compound & symmetry & case & functional & remark & calculated band gap [eV] \\
\hline
C4H4Cl2HgN2O & P21/c, No. 14 & - & optB86b-vdW & - & 2.93 \\
La2TaNbO8 & C2, No. 5 & - & LC-ωPBE & - & 10.86 \\
TaV6 & I4/mmm & - & DFT (PBEsol) & - & 0.00 \\
MnCoNbSi2 & I-4m2, No. 119 & - & HSE12s & not the ground state & 0.00 \\
CsRbCdNiF6 & F-43m, No. 216 & collinear AFM, moments changing sign from one (001) plane to the next & HSE06 hybrid DFT & - & 5.53 \\
Al4Nb3C6 & R-3m, No. 166 & - & MS2 & - & 0.00 \\
C30H20OS & P-1 & - & HSE06+D3(BJ) & - & 1.84 \\
HfZrTi6Ge4 & Amm2, No. 38 & - & HSE06 hybrid DFT & - & 0.00 \\
Ta5Sb & P-62m, No. 189 & - & HISS+SOC & - & 0.00 \\
AgGaSe2O8 & C2/m, No. 12 & - & HSE06 hybrid DFT & - & 3.26 \\
CsZnBiBr6 & P-31c, No. 163 & - & DD-RSH-CAM & - & 5.42 \\
Nb3Te2 & I4/mmm, No. 139 & -0.75% uniaxial deformation along [110] & r2SCAN+D3(BJ) & - & 0.00 \\